First-principles data

Task: estimate the PBEsol on r2SCAN+rVV10 geometries result for Ce-doped 180° (100) domain wall (Ce on the Hf site) in the polar orthorhombic Pca2_1 phase of Hf₀.₅Zr₀.₅O₂ (with the tetragonal pattern reversed and the polar layers in register, cations ordered in planes that alternate along c, charge 0, defect at (0, 0, 0) of the non-polar parent's cell, one defect per 51 Å² of wall, wall moving with oxygen crossing the cation plane) (remark: not checked against measurements; the wall slides freely from some places).
Answer: overall DW propagation barrier across the defect site (easier direction) 0.338 eV and overall activation energy for the domain wall to cross the defect, harder direction 0.380 eV